Calculated properties

Mg14CoVO16 in Pmmm (at 600 K) was studied in r2SCAN+U, where its κL equals 15 W/(m·K), its kL (no isotope scattering) equals 16 W/(m·K), its lattice thermal conductivity at a crystallite size of 100 nm equals 8.8 W/(m·K), its lattice component of thermal diffusivity equals 3.7 mm²/s, its CV per unit volume equals 4.09 MJ/(m³ K) and its anharmonic phonon line width in % of frequency (heat-capacity-weighted average) equals 2.0.
SrMg2Ga2N4 in Cm (at 300 K) was studied in r²SCAN, where its κL equals 8.9 W/(m·K), its kL (no isotope scattering) equals 9.0 W/(m·K), its lattice thermal conductivity at a crystallite size of 100 nm equals 5.6 W/(m·K), its lattice component of thermal diffusivity equals 3.6 mm²/s, its CV per unit volume equals 2.46 MJ/(m³ K) and its anharmonic phonon line width in % of frequency (heat-capacity-weighted average) equals 1.2.